Task: estimate the DD-RSH-CAM result for KLiSnS2 (space group C2/m, #12) (external pressure of 4 GPa).
Answer: calculated band gap 3.16 eV

Q: What does DFT-HSE06 give for cadmium diarsenide (space group I4122, #98) (+1.6% [001] uniaxial strain)?
A: The calculated band gap is 0.73 eV.
Experiment gives unstrained CdAs2 (tetragonal, I4122) a band gap of 1.0 eV.